Relaxed structures from a DFT study of an N vacancy near the interface of pseudomorphic Al0.5Ga0.5N on GaN(0001)

They can include metastable forms and reference structures, such as a clean host or a free molecule. Learned potentials proposed many of the starting structures, and made any amorphous part.

A periodic cell (Al40Ga120N159, charge -1), relaxed in r2SCAN:
319
Lattice="12.7344 0 0 0 11.0283 0 0 0 25.6158" pbc="T T T"
N 3.18 1.681 0.565
N 0.002 1.831 0.725
N 6.366 1.832 0.725
N 9.547 1.828 0.687
N 1.639 4.545 0.719
N 7.94 4.572 0.706
N 0 7.32 0.683
N 3.185 7.334 0.725
N 6.362 7.32 0.684
N 9.552 7.339 0.737
N 1.58 10.061 0.71
N 4.785 10.06 0.664
N 7.958 10.1 0.73
N 11.141 10.097 0.684
N 4.718 4.544 0.774
N 11.158 4.574 0.752
Ga 1.587 0.874 1.32
Ga 4.777 0.869 1.306
Ga 11.141 0.913 1.344
Ga 3.188 9.173 1.345
Ga 6.363 9.159 1.344
Ga 12.725 9.158 1.344
Ga 7.957 0.919 1.356
Ga 0.047 3.672 1.395
Ga 6.328 3.672 1.396
Ga 9.543 3.665 1.357
Ga 1.599 6.396 1.353
Ga 4.766 6.403 1.368
Ga 7.949 6.414 1.352
Ga 11.15 6.42 1.363
Ga 9.555 9.186 1.357
Ga 3.169 3.448 1.462
N 1.563 0.893 3.271
N 4.796 0.899 3.263
N 7.954 0.956 3.309
N 11.145 0.952 3.302
N 0.126 3.731 3.348
N 6.246 3.731 3.35
N 9.548 3.702 3.315
N 7.958 6.443 3.308
N 11.143 6.443 3.315
N 1.581 6.506 3.296
N 4.791 6.516 3.305
N 3.185 9.222 3.296
N 6.378 9.208 3.3
N 9.552 9.208 3.311
N 12.717 9.201 3.3
Ga 3.177 1.955 3.658
Ga 0.028 1.875 3.924
Ga 6.334 1.876 3.925
Ga 9.551 1.863 3.939
Ga 7.907 4.606 3.943
Ga 11.194 4.604 3.939
Ga 3.184 7.394 3.932
Ga 6.377 7.377 3.944
Ga 9.55 7.36 3.938
Ga 12.728 7.37 3.943
Ga 1.587 10.119 3.926
Ga 4.776 10.125 3.929
Ga 7.956 10.139 3.93
Ga 11.145 10.138 3.933
Ga 1.855 4.694 4.015
Ga 4.521 4.701 4.019
N 3.183 1.913 5.763
N 6.368 1.865 5.888
N 9.55 1.86 5.899
N 12.731 1.865 5.887
N 7.96 4.618 5.901
N 11.141 4.617 5.898
N 3.183 7.385 5.902
N 6.371 7.386 5.905
N 9.55 7.373 5.899
N 12.732 7.383 5.904
N 1.593 10.138 5.888
N 4.773 10.14 5.889
N 7.96 10.135 5.892
N 11.14 10.134 5.894
N 1.573 4.638 5.978
N 4.797 4.64 5.982
Ga 7.953 0.944 6.519
Ga 11.147 0.944 6.519
Ga 1.618 0.971 6.465
Ga 4.747 0.972 6.465
Ga 3.185 3.709 6.525
Ga 6.37 3.701 6.532
Ga 9.551 3.7 6.519
Ga 12.731 3.701 6.529
Ga 1.59 6.473 6.548
Ga 7.956 6.455 6.528
Ga 11.145 6.454 6.527
Ga 0.001 9.223 6.522
Ga 3.183 9.222 6.521
Ga 6.365 9.225 6.523
Ga 9.55 9.213 6.521
Ga 4.777 6.475 6.551
N 4.766 0.947 8.45
N 1.599 0.946 8.452
N 7.957 0.938 8.484
N 11.142 0.938 8.482
N 3.183 3.692 8.495
N 6.373 3.692 8.5
N 9.55 3.697 8.483
N 12.727 3.692 8.498
N 1.592 6.465 8.507
N 4.774 6.466 8.511
N 7.958 6.453 8.49
N 11.142 6.452 8.491
N -0.001 9.214 8.484
N 3.182 9.215 8.486
N 6.367 9.215 8.484
N 9.55 9.209 8.486
Ga 0.005 1.853 9.104
Ga 3.184 1.858 9.108
Ga 6.358 1.853 9.105
Ga 9.551 1.859 9.108
Ga 1.591 4.615 9.107
Ga 4.775 4.614 9.109
Ga 7.961 4.613 9.117
Ga 11.14 4.612 9.119
Ga 3.181 7.381 9.129
Ga 6.37 7.378 9.12
Ga 9.549 7.37 9.116
Ga 12.733 7.378 9.119
Ga 1.591 10.14 9.1
Ga 4.774 10.142 9.098
Ga 7.958 10.13 9.113
Ga 11.142 10.131 9.11
N 6.361 1.846 11.073
N 12.733 1.847 11.072
N 3.185 1.85 11.071
N 9.552 1.852 11.07
N 1.592 4.61 11.073
N 4.772 4.608 11.078
N 7.962 4.61 11.077
N 11.138 4.607 11.082
N 3.18 7.368 11.089
N 6.371 7.369 11.079
N 9.547 7.364 11.079
N 12.733 7.369 11.078
N 1.588 10.125 11.069
N 4.777 10.127 11.064
N 7.956 10.121 11.077
N 11.143 10.123 11.071
Ga 1.592 0.933 11.7
Ga 4.772 0.93 11.711
Ga 7.958 0.933 11.698
Ga 11.14 0.931 11.708
Ga 0.001 3.688 11.697
Ga 3.18 3.688 11.707
Ga 6.366 3.688 11.697
Ga 9.548 3.686 11.713
Ga 1.588 6.445 11.712
Ga 4.777 6.447 11.701
Ga 7.957 6.445 11.714
Ga 11.142 6.447 11.704
Ga 3.184 9.21 11.698
Ga 6.363 9.205 11.71
Ga 9.551 9.204 11.701
Ga 12.732 9.205 11.71
N 1.622 0.943 13.657
N 4.743 0.906 13.681
N 7.99 0.943 13.655
N 11.11 0.906 13.679
N 0.03 3.699 13.655
N 3.151 3.663 13.679
N 6.398 3.699 13.655
N 9.519 3.663 13.682
N 1.559 6.421 13.682
N 7.927 6.421 13.684
N 4.807 6.457 13.658
N 11.172 6.457 13.659
N 3.214 9.217 13.656
N 6.334 9.179 13.681
N 9.581 9.214 13.658
N 12.703 9.179 13.68
Ga 0 1.844 14.271
Al 3.183 1.843 14.259
Ga 6.368 1.844 14.271
Al 9.55 1.843 14.26
Al 1.591 4.599 14.258
Ga 4.776 4.6 14.27
Al 7.958 4.599 14.26
Ga 11.143 4.6 14.272
Al -0.001 7.357 14.26
Ga 3.184 7.358 14.269
Al 6.367 7.357 14.26
Ga 9.551 7.358 14.274
Ga 1.592 10.115 14.272
Al 4.775 10.115 14.261
Ga 7.959 10.115 14.271
Al 11.142 10.114 14.26
N 3.15 1.817 16.155
N 9.517 1.818 16.156
N 0.028 1.854 16.231
N 6.397 1.854 16.231
N 1.557 4.574 16.155
N 4.804 4.61 16.23
N 7.925 4.575 16.157
N 11.171 4.611 16.232
N 6.334 7.331 16.156
N 12.7 7.331 16.156
N 3.212 7.367 16.229
N 9.579 7.368 16.234
N 1.62 10.124 16.232
N 4.742 10.088 16.157
N 7.988 10.125 16.231
N 11.108 10.089 16.156
Al 1.595 0.919 16.796
Ga 4.767 0.912 16.8
Al 7.963 0.919 16.797
Ga 11.133 0.912 16.802
Al 0.003 3.677 16.796
Ga 3.175 3.67 16.8
Al 6.371 3.677 16.796
Ga 9.542 3.67 16.803
Ga 1.583 6.426 16.801
Al 4.779 6.433 16.796
Ga 7.95 6.426 16.804
Al 11.146 6.433 16.799
Al 3.187 9.189 16.795
Ga 6.359 9.182 16.802
Al 9.554 9.19 16.798
Ga 12.724 9.182 16.802
N 1.624 0.93 18.688
N 7.995 0.931 18.69
N 0.033 3.69 18.688
N 6.402 3.69 18.688
N 4.81 6.445 18.689
N 11.176 6.444 18.693
N 3.218 9.198 18.687
N 9.585 9.201 18.692
N 4.744 0.891 18.758
N 11.108 0.892 18.759
N 3.15 3.649 18.758
N 9.518 3.649 18.762
N 1.558 6.405 18.759
N 7.926 6.405 18.763
N 6.337 9.16 18.759
N 12.699 9.16 18.759
Ga 0.004 1.836 19.33
Al 3.178 1.825 19.328
Ga 6.377 1.836 19.331
Al 9.545 1.827 19.335
Al 1.585 4.583 19.331
Ga 4.783 4.59 19.333
Al 7.953 4.583 19.337
Ga 11.149 4.59 19.339
Ga 3.19 7.344 19.336
Al 6.361 7.338 19.335
Ga 9.557 7.347 19.338
Al 12.729 7.338 19.335
Ga 1.598 10.101 19.327
Al 4.771 10.093 19.326
Ga 7.966 10.105 19.335
Al 11.136 10.097 19.333
N 3.147 1.798 21.215
N 9.514 1.806 21.225
N 1.554 4.558 21.219
N 7.922 4.559 21.228
N 6.33 7.311 21.226
N 12.698 7.311 21.226
N 4.74 10.065 21.212
N 11.105 10.075 21.223
N 0.025 1.845 21.286
N 6.403 1.846 21.287
N 4.806 4.596 21.289
N 11.173 4.598 21.298
N 3.214 7.348 21.294
N 9.581 7.355 21.297
N 1.621 10.104 21.282
N 7.99 10.114 21.293
Al 1.587 0.9 21.847
Ga 4.775 0.892 21.846
Al 7.963 0.908 21.869
Ga 11.132 0.9 21.869
Al 0.006 3.665 21.875
Ga 3.173 3.654 21.862
Al 6.367 3.666 21.876
Ga 9.54 3.658 21.878
Ga 1.582 6.405 21.877
Al 4.778 6.412 21.877
Ga 7.949 6.41 21.875
Al 11.146 6.418 21.875
Al 3.187 9.172 21.861
Ga 6.359 9.165 21.866
Al 9.554 9.178 21.871
Ga 12.722 9.165 21.866
N 1.605 0.905 23.726
N 3.219 9.186 23.749
N 4.76 0.864 23.788
N 7.996 0.924 23.76
N 11.105 0.882 23.823
N 3.147 3.618 23.808
N 9.514 3.642 23.835
N 0.043 3.682 23.768
N 6.392 3.684 23.769
N 1.559 6.379 23.833
N 4.808 6.419 23.77
N 7.925 6.391 23.83
N 11.176 6.431 23.767
N 6.337 9.141 23.818
N 12.694 9.142 23.819
N 9.585 9.193 23.763
Al 3.179 1.78 24.339
Ga 0.006 1.825 24.395
Ga 6.369 1.826 24.395
Al 9.546 1.821 24.41
Al 1.609 4.555 24.434
Ga 4.754 4.559 24.434
Al 7.946 4.572 24.422
Ga 11.155 4.576 24.416
Ga 3.188 7.332 24.4
Al 6.36 7.322 24.409
Ga 9.555 7.336 24.403
Al 12.733 7.323 24.408
Ga 1.593 10.085 24.384
Al 4.775 10.079 24.39
Ga 7.961 10.095 24.398
Al 11.14 10.09 24.405

A periodic cell (Al40Ga120N159, charge -1), relaxed in r2SCAN:
319
Lattice="12.7344 0 0 0 11.0283 0 0 0 25.6158" pbc="T T T"
N 1.452 4.678 0.565
N 6.362 1.841 0.733
N 9.537 1.844 0.685
N 12.733 1.85 0.725
N 3.173 1.912 0.723
N 7.918 4.598 0.684
N 11.089 4.616 0.712
N 6.328 7.339 0.701
N 3.173 7.362 0.727
N 9.525 7.363 0.728
N 12.694 7.401 0.668
N 1.593 10.147 0.747
N 4.761 10.123 0.689
N 7.942 10.107 0.736
N 11.124 10.127 0.684
N 4.7 4.571 0.772
Ga 11.136 0.933 1.344
Ga 9.511 3.682 1.344
Ga 12.691 3.702 1.319
Ga 7.93 6.429 1.348
Ga 1.545 6.468 1.307
Ga 11.129 6.454 1.344
Ga 12.723 9.223 1.348
Ga 4.753 0.94 1.359
Ga 7.955 0.922 1.36
Ga 1.619 0.972 1.394
Ga 6.33 3.679 1.371
Ga 4.743 6.4 1.397
Ga 3.182 9.2 1.363
Ga 6.34 9.18 1.353
Ga 9.546 9.201 1.356
Ga 2.98 3.787 1.466
N 4.846 0.857 3.301
N 8.002 0.888 3.311
N 11.178 0.924 3.3
N 1.715 1.015 3.347
N 6.44 3.639 3.307
N 9.564 3.671 3.3
N 12.701 3.679 3.27
N 7.961 6.417 3.305
N 11.146 6.45 3.298
N 1.567 6.476 3.263
N 6.371 9.126 3.31
N 0.027 9.232 3.305
N 3.203 9.171 3.314
N 9.569 9.187 3.309
N 4.743 6.286 3.351
Ga 1.689 4.546 3.658
Ga 6.412 1.807 3.937
Ga 9.583 1.834 3.934
Ga 0.055 1.856 3.922
Ga 7.979 4.583 3.944
Ga 11.154 4.605 3.924
Ga 3.187 7.31 3.926
Ga 6.336 7.271 3.944
Ga 9.549 7.348 3.933
Ga 0.007 7.375 3.926
Ga 4.795 10.078 3.944
Ga 7.962 10.076 3.935
Ga 11.16 10.12 3.938
Ga 1.643 10.162 3.934
Ga 3.412 2.01 4.018
Ga 4.727 4.308 4.017
N 1.657 4.561 5.761
N 0.025 1.827 5.886
N 6.396 1.82 5.906
N 9.575 1.829 5.895
N 7.989 4.581 5.906
N 11.17 4.59 5.886
N 0.017 7.341 5.885
N 3.203 7.34 5.89
N 6.384 7.335 5.902
N 9.564 7.342 5.894
N 1.61 10.099 5.894
N 4.798 10.089 5.906
N 7.976 10.094 5.896
N 11.16 10.102 5.897
N 3.213 1.799 5.981
N 4.822 4.588 5.98
Ga 1.612 0.905 6.529
Ga 7.985 0.904 6.526
Ga 11.17 0.916 6.519
Ga 0.058 3.679 6.463
Ga 3.211 3.66 6.525
Ga 9.584 3.667 6.523
Ga 1.617 6.387 6.463
Ga 4.792 6.421 6.532
Ga 7.975 6.419 6.528
Ga 11.161 6.425 6.515
Ga 0.023 9.178 6.515
Ga 3.197 9.174 6.521
Ga 6.386 9.17 6.525
Ga 9.569 9.18 6.524
Ga 4.809 0.894 6.55
Ga 6.403 3.657 6.551
N 1.606 6.413 8.448
N 1.601 0.906 8.498
N 4.802 0.902 8.509
N 7.98 0.907 8.491
N 11.161 0.912 8.481
N 0.026 3.673 8.45
N 3.195 3.669 8.496
N 6.394 3.66 8.512
N 9.573 3.667 8.484
N 4.789 6.431 8.501
N 7.975 6.423 8.49
N 11.156 6.425 8.479
N 0.015 9.18 8.478
N 3.195 9.18 8.488
N 6.385 9.178 8.489
N 9.567 9.181 8.487
Ga 0.016 1.838 9.104
Ga 3.2 1.828 9.107
Ga 6.389 1.823 9.13
Ga 9.571 1.83 9.112
Ga 1.608 4.588 9.107
Ga 4.79 4.586 9.11
Ga 7.983 4.587 9.12
Ga 11.168 4.584 9.098
Ga 0.022 7.338 9.094
Ga 3.188 7.338 9.105
Ga 6.382 7.343 9.119
Ga 9.566 7.343 9.114
Ga 1.603 10.099 9.116
Ga 4.791 10.093 9.119
Ga 7.974 10.098 9.117
Ga 11.162 10.102 9.108
N 0.006 1.836 11.072
N 3.196 1.832 11.073
N 6.378 1.828 11.091
N 9.563 1.833 11.073
N 1.602 4.592 11.07
N 4.784 4.587 11.079
N 7.975 4.591 11.079
N 11.153 4.588 11.067
N 0.013 7.346 11.06
N 3.185 7.343 11.073
N 6.38 7.347 11.079
N 9.559 7.346 11.077
N 1.597 10.101 11.079
N 4.786 10.1 11.079
N 7.966 10.101 11.081
N 11.155 10.105 11.069
Ga 1.601 0.916 11.695
Ga 4.781 0.911 11.712
Ga 7.972 0.913 11.706
Ga 11.152 0.914 11.708
Ga 0.011 3.673 11.699
Ga 3.191 3.669 11.707
Ga 6.378 3.672 11.702
Ga 9.563 3.67 11.71
Ga 1.597 6.426 11.71
Ga 4.783 6.428 11.698
Ga 7.968 6.427 11.714
Ga 11.156 6.428 11.693
Ga 0.006 9.181 11.707
Ga 3.191 9.182 11.701
Ga 6.375 9.183 11.716
Ga 9.563 9.186 11.7
N 1.625 0.936 13.654
N 4.747 0.899 13.683
N 7.995 0.935 13.661
N 11.115 0.899 13.679
N 0.034 3.693 13.656
N 3.155 3.657 13.679
N 6.402 3.693 13.659
N 9.524 3.656 13.681
N 1.562 6.414 13.68
N 7.931 6.414 13.683
N 11.178 6.45 13.652
N 4.809 6.451 13.656
N 3.218 9.206 13.658
N 6.34 9.171 13.685
N 9.586 9.207 13.657
N 12.705 9.169 13.678
Ga 0.004 1.838 14.27
Al 3.186 1.837 14.258
Ga 6.371 1.837 14.272
Al 9.554 1.837 14.261
Al 1.594 4.594 14.259
Ga 4.778 4.595 14.271
Al 7.962 4.594 14.26
Ga 11.147 4.595 14.271
Al 0.002 7.351 14.259
Ga 3.187 7.352 14.272
Al 6.369 7.351 14.261
Ga 9.555 7.352 14.271
Ga 1.595 10.109 14.269
Al 4.777 10.108 14.261
Ga 7.963 10.108 14.275
Al 11.145 10.108 14.259
N 3.148 1.821 16.155
N 9.514 1.821 16.157
N 0.026 1.858 16.23
N 6.394 1.857 16.233
N 1.555 4.579 16.155
N 4.802 4.615 16.231
N 7.922 4.578 16.157
N 11.168 4.615 16.231
N 6.331 7.335 16.157
N 12.697 7.336 16.155
N 3.21 7.372 16.232
N 9.576 7.372 16.231
N 1.618 10.129 16.229
N 4.74 10.092 16.157
N 7.985 10.129 16.234
N 11.106 10.092 16.155
Al 1.593 0.924 16.795
Ga 4.764 0.917 16.803
Al 7.959 0.924 16.799
Ga 11.13 0.917 16.801
Al 0 3.682 16.795
Ga 3.172 3.674 16.8
Al 6.367 3.681 16.797
Ga 9.537 3.674 16.802
Ga 1.58 6.432 16.801
Al 4.776 6.438 16.797
Ga 7.947 6.431 16.803
Al 11.142 6.439 16.795
Al 3.184 9.197 16.797
Ga 6.355 9.188 16.805
Al 9.551 9.196 16.798
Ga 12.723 9.19 16.8
N 1.619 0.945 18.687
N 7.983 0.945 18.693
N 0.024 3.702 18.688
N 6.391 3.701 18.691
N 4.802 6.459 18.689
N 11.166 6.461 18.687
N 3.211 9.219 18.69
N 9.576 9.217 18.691
N 4.734 0.907 18.761
N 11.099 0.906 18.759
N 3.141 3.664 18.758
N 9.505 3.663 18.76
N 1.55 6.423 18.759
N 7.916 6.42 18.762
N 6.325 9.177 18.764
N 12.693 9.181 18.758
Ga -0.001 1.846 19.329
Al 3.169 1.842 19.332
Ga 6.364 1.849 19.34
Al 9.535 1.841 19.333
Al 1.576 4.6 19.329
Ga 4.773 4.606 19.334
Al 7.941 4.598 19.336
Ga 11.136 4.607 19.328
Ga 3.185 7.365 19.332
Al 6.351 7.355 19.337
Ga 9.546 7.363 19.335
Al 12.717 7.36 19.327
Ga 1.591 10.122 19.335
Al 4.761 10.115 19.338
Ga 7.956 10.12 19.338
Al 11.127 10.114 19.333
N 3.134 1.827 21.219
N 9.498 1.825 21.223
N 1.537 4.587 21.216
N 7.901 4.583 21.226
N 6.314 7.339 21.227
N 12.678 7.349 21.214
N 4.727 10.101 21.229
N 11.091 10.098 21.222
N 0.018 1.86 21.285
N 6.382 1.866 21.3
N 4.789 4.623 21.29
N 11.15 4.625 21.283
N 3.206 7.384 21.288
N 9.562 7.381 21.293
N 1.611 10.14 21.293
N 7.974 10.136 21.297
Al 12.713 3.685 21.847
Ga 1.567 6.45 21.848
Al 1.586 0.935 21.874
Ga 4.747 0.927 21.881
Al 7.947 0.93 21.873
Ga 11.119 0.924 21.868
Ga 3.157 3.681 21.863
Al 6.348 3.689 21.879
Ga 9.52 3.68 21.867
Al 4.763 6.441 21.875
Ga 7.931 6.437 21.873
Al 11.13 6.448 21.862
Al 3.175 9.205 21.873
Ga 6.341 9.192 21.876
Al 9.54 9.203 21.871
Ga 12.712 9.201 21.868
N 12.726 3.7 23.726
N 4.715 0.919 23.838
N 7.976 0.947 23.764
N 11.09 0.912 23.821
N 1.62 0.962 23.767
N 3.112 3.677 23.809
N 6.366 3.709 23.772
N 9.485 3.666 23.819
N 7.9 6.423 23.828
N 1.535 6.453 23.789
N 4.788 6.453 23.768
N 11.157 6.47 23.751
N 3.203 9.227 23.764
N 6.311 9.175 23.832
N 9.57 9.222 23.762
N 12.686 9.197 23.821
Al 1.537 4.625 24.34
Al 9.529 1.847 24.405
Al 3.16 1.878 24.438
Ga 6.353 1.852 24.407
Ga 12.726 1.855 24.395
Ga 4.731 4.597 24.434
Al 7.924 4.601 24.409
Ga 11.119 4.611 24.384
Ga 3.172 7.367 24.397
Al 6.334 7.351 24.42
Ga 9.534 7.365 24.397
Al 12.709 7.375 24.392
Ga 1.586 10.138 24.411
Al 4.753 10.124 24.414
Ga 7.944 10.118 24.403
Al 11.123 10.123 24.405

A periodic cell (Al40Ga120N159, net moment 1 μB), relaxed in r2SCAN:
319
Lattice="12.7344 0 0 0 11.0283 0 0 0 25.6158" pbc="T T T"
N 1.515 4.639 0.621
N -0.001 1.844 0.725
N 6.366 1.84 0.729
N 9.543 1.84 0.682
N 3.176 1.88 0.709
N 7.934 4.596 0.683
N 11.115 4.606 0.719
N 6.343 7.343 0.694
N 3.179 7.359 0.727
N 9.537 7.357 0.727
N 12.713 7.377 0.675
N 1.593 10.132 0.738
N 4.766 10.119 0.685
N 7.95 10.108 0.731
N 11.132 10.117 0.682
N 4.731 4.58 0.76
Ga 4.765 0.929 1.343
Ga 11.135 0.923 1.337
Ga 9.526 3.677 1.338
Ga 12.708 3.688 1.329
Ga 7.941 6.43 1.341
Ga 11.136 6.446 1.344
Ga 1.565 6.455 1.317
Ga 6.35 9.184 1.343
Ga 12.725 9.207 1.34
Ga 1.604 0.947 1.369
Ga 7.961 0.92 1.352
Ga 3.068 3.732 1.377
Ga 6.352 3.676 1.356
Ga 4.76 6.42 1.372
Ga 3.185 9.199 1.353
Ga 9.55 9.196 1.351
N 4.807 0.9 3.296
N 7.981 0.902 3.306
N 11.164 0.919 3.296
N 1.668 0.983 3.326
N 6.396 3.655 3.304
N 9.557 3.672 3.296
N 12.729 3.676 3.282
N 4.753 6.343 3.329
N 1.588 6.444 3.275
N 7.958 6.424 3.3
N 11.148 6.442 3.299
N 0.02 9.211 3.299
N 3.196 9.181 3.307
N 6.363 9.156 3.302
N 9.562 9.188 3.305
Ga 1.646 4.567 3.803
Ga 0.027 1.843 3.929
Ga 6.394 1.821 3.938
Ga 9.569 1.833 3.935
Ga 7.97 4.591 3.941
Ga 11.149 4.602 3.928
Ga 3.188 7.333 3.932
Ga 6.352 7.309 3.942
Ga 9.55 7.35 3.932
Ga 0.005 7.363 3.931
Ga 1.622 10.138 3.935
Ga 4.784 10.096 3.942
Ga 7.961 10.089 3.933
Ga 11.153 10.112 3.937
Ga 3.298 1.932 3.979
Ga 4.75 4.452 3.981
N 1.633 4.574 5.811
N 0.013 1.832 5.885
N 3.2 1.825 5.934
N 6.383 1.829 5.897
N 9.565 1.833 5.891
N 4.797 4.59 5.936
N 7.974 4.588 5.897
N 11.159 4.592 5.884
N 0.012 7.346 5.885
N 3.195 7.348 5.888
N 6.375 7.343 5.896
N 9.559 7.346 5.89
N 1.603 10.107 5.89
N 4.787 10.102 5.897
N 7.968 10.1 5.891
N 11.153 10.104 5.893
Ga 1.6 0.912 6.529
Ga 4.797 0.907 6.541
Ga 7.975 0.91 6.528
Ga 11.157 0.916 6.524
Ga 0.029 3.675 6.493
Ga 3.199 3.669 6.537
Ga 6.389 3.663 6.542
Ga 9.569 3.671 6.524
Ga 1.607 6.412 6.494
Ga 4.784 6.431 6.533
Ga 7.968 6.426 6.529
Ga 11.153 6.429 6.521
Ga 0.013 9.184 6.521
Ga 3.192 9.184 6.526
Ga 6.378 9.181 6.527
Ga 9.561 9.184 6.525
N 1.598 0.913 8.488
N 4.788 0.912 8.493
N 7.97 0.913 8.486
N 11.153 0.916 8.48
N 0.016 3.676 8.461
N 3.19 3.673 8.491
N 6.38 3.668 8.497
N 9.563 3.672 8.48
N 1.6 6.421 8.459
N 4.783 6.431 8.491
N 7.967 6.428 8.484
N 11.15 6.429 8.479
N 0.01 9.185 8.477
N 3.19 9.185 8.485
N 6.376 9.185 8.483
N 9.56 9.186 8.484
Ga 0.008 1.838 9.112
Ga 3.193 1.833 9.117
Ga 6.379 1.83 9.127
Ga 9.562 1.834 9.115
Ga 1.6 4.592 9.116
Ga 4.784 4.591 9.12
Ga 7.973 4.592 9.12
Ga 11.156 4.59 9.108
Ga 0.012 7.346 9.105
Ga 3.186 7.345 9.113
Ga 6.377 7.348 9.119
Ga 9.559 7.347 9.117
Ga 1.598 10.104 9.119
Ga 4.785 10.101 9.12
Ga 7.967 10.103 9.119
Ga 11.154 10.106 9.113
N 0.003 1.837 11.072
N 3.191 1.836 11.073
N 6.371 1.833 11.083
N 9.559 1.837 11.071
N 1.598 4.594 11.071
N 4.779 4.591 11.079
N 7.968 4.594 11.074
N 11.148 4.59 11.07
N 0.009 7.35 11.064
N 3.183 7.347 11.074
N 9.554 7.348 11.076
N 6.375 7.351 11.075
N 1.594 10.105 11.077
N 4.782 10.106 11.075
N 7.962 10.105 11.078
N 11.15 10.108 11.069
Ga 1.597 0.918 11.702
Ga 4.778 0.914 11.716
Ga 7.967 0.917 11.707
Ga 11.147 0.916 11.713
Ga 0.006 3.675 11.704
Ga 3.186 3.672 11.714
Ga 6.374 3.675 11.706
Ga 9.556 3.673 11.714
Ga 1.593 6.43 11.715
Ga 4.78 6.432 11.704
Ga 7.963 6.43 11.716
Ga 11.15 6.431 11.7
Ga 0.002 9.185 11.712
Ga 3.188 9.187 11.704
Ga 6.37 9.186 11.717
Ga 9.558 9.189 11.704
N 1.624 0.937 13.657
N 4.745 0.9 13.683
N 7.993 0.937 13.66
N 11.113 0.901 13.68
N 0.033 3.694 13.657
N 3.153 3.658 13.681
N 6.4 3.694 13.659
N 9.522 3.658 13.681
N 1.562 6.415 13.681
N 7.929 6.415 13.683
N 4.808 6.452 13.658
N 11.176 6.451 13.655
N 3.216 9.208 13.658
N 6.338 9.172 13.684
N 9.584 9.208 13.657
N 12.704 9.171 13.68
Ga 0.002 1.839 14.274
Al 3.185 1.838 14.263
Ga 6.37 1.838 14.276
Al 9.553 1.838 14.263
Al 1.593 4.595 14.263
Ga 4.778 4.596 14.275
Al 7.961 4.595 14.263
Ga 11.145 4.596 14.275
Al 0.001 7.352 14.262
Ga 3.186 7.353 14.276
Al 6.368 7.352 14.264
Ga 9.554 7.353 14.274
Ga 1.594 10.11 14.274
Al 4.776 10.109 14.264
Ga 7.962 10.11 14.276
Al 11.144 10.109 14.262
N 3.149 1.821 16.159
N 9.515 1.82 16.159
N 0.027 1.857 16.234
N 6.395 1.857 16.235
N 1.556 4.578 16.159
N 4.803 4.614 16.234
N 7.924 4.577 16.159
N 11.17 4.614 16.234
N 6.332 7.335 16.159
N 12.699 7.335 16.158
N 3.211 7.371 16.235
N 9.578 7.371 16.233
N 1.619 10.128 16.233
N 4.74 10.092 16.16
N 7.986 10.128 16.235
N 11.107 10.092 16.158
Al 1.594 0.923 16.798
Ga 4.765 0.916 16.805
Al 7.96 0.923 16.8
Ga 11.132 0.916 16.803
Al 0.001 3.681 16.799
Ga 3.173 3.673 16.804
Al 6.369 3.68 16.8
Ga 9.54 3.673 16.804
Ga 1.581 6.431 16.803
Al 4.777 6.438 16.799
Ga 7.948 6.43 16.804
Al 11.144 6.438 16.798
Al 3.185 9.195 16.8
Ga 6.356 9.187 16.805
Al 9.553 9.195 16.799
Ga 12.724 9.188 16.803
N 1.622 0.943 18.692
N 7.987 0.943 18.695
N 0.028 3.7 18.693
N 6.396 3.699 18.694
N 4.805 6.457 18.693
N 11.171 6.458 18.692
N 3.214 9.215 18.694
N 9.58 9.214 18.694
N 4.738 0.904 18.765
N 11.104 0.904 18.763
N 3.145 3.661 18.763
N 9.511 3.661 18.763
N 1.554 6.42 18.763
N 7.92 6.418 18.765
N 6.329 9.175 18.765
N 12.697 9.177 18.762
Ga 0.002 1.844 19.331
Al 3.173 1.839 19.333
Ga 6.368 1.846 19.337
Al 9.54 1.839 19.333
Al 1.581 4.597 19.331
Ga 4.777 4.603 19.334
Al 7.946 4.596 19.335
Ga 11.142 4.604 19.331
Ga 3.187 7.362 19.333
Al 6.356 7.353 19.335
Ga 9.551 7.36 19.334
Al 12.723 7.355 19.33
Ga 1.594 10.118 19.334
Al 4.765 10.111 19.336
Ga 7.96 10.117 19.335
Al 11.132 10.111 19.333
N 3.14 1.823 21.225
N 9.505 1.822 21.225
N 1.545 4.582 21.224
N 7.91 4.579 21.228
N 6.321 7.336 21.228
N 12.687 7.341 21.221
N 4.732 10.096 21.229
N 11.098 10.094 21.225
N 0.023 1.859 21.292
N 6.388 1.862 21.3
N 4.796 4.618 21.295
N 11.16 4.62 21.291
N 3.209 7.378 21.294
N 9.571 7.376 21.295
N 1.616 10.135 21.296
N 7.98 10.132 21.297
Al 1.59 0.929 21.869
Ga 4.755 0.921 21.871
Al 7.954 0.926 21.868
Ga 11.124 0.919 21.864
Ga 3.164 3.677 21.86
Al 6.358 3.685 21.872
Ga 9.529 3.676 21.864
Al 12.723 3.682 21.855
Ga 1.573 6.441 21.854
Al 4.77 6.439 21.87
Ga 7.939 6.433 21.868
Al 11.136 6.442 21.862
Al 3.18 9.2 21.869
Ga 6.349 9.189 21.869
Al 9.546 9.198 21.867
Ga 12.717 9.194 21.864
N 0.011 3.7 23.745
N 4.725 0.911 23.834
N 7.984 0.943 23.763
N 11.098 0.906 23.823
N 1.623 0.952 23.766
N 3.128 3.668 23.819
N 6.381 3.704 23.77
N 9.498 3.661 23.822
N 1.544 6.434 23.808
N 7.91 6.419 23.827
N 4.798 6.452 23.768
N 11.166 6.463 23.757
N 3.21 9.22 23.764
N 6.32 9.173 23.829
N 9.577 9.217 23.762
N 12.692 9.185 23.823
Ga 6.363 1.846 24.395
Al 9.537 1.842 24.4
Ga 12.73 1.847 24.389
Al 3.169 1.858 24.413
Al 1.56 4.611 24.36
Ga 4.752 4.597 24.408
Al 7.938 4.598 24.402
Ga 11.129 4.606 24.384
Ga 3.179 7.363 24.391
Al 6.348 7.351 24.408
Ga 9.543 7.361 24.391
Al 12.718 7.365 24.392
Ga 1.59 10.125 24.398
Al 4.762 10.116 24.404
Ga 7.953 10.115 24.395
Al 11.13 10.116 24.399
